At the r2SCAN+U level, FeLi₂P₄O₁₂ in Pc, no. 7 (element: Li) shows a mean binding energy Eb of the Li atoms of 4.96 eV, a V_avg for 100% Li extraction of 4.96 V, a relative volume increase over the lattice with all lithium extracted of 10.5 % and an energy above competing phases after complete Li removal of 96 meV atom⁻¹. At the r2SCAN+U level, CoLi₂O₂ in P4₂/nmc, no. 137 (element: Li) shows a mean binding energy Eb of the Li atoms of 3.08 eV, a V_avg for 100% Li extraction of 3.08 V, a relative volume increase over the lattice with all lithium extracted of 25.2 % and an energy above competing phases after complete Li removal of 228 meV atom⁻¹.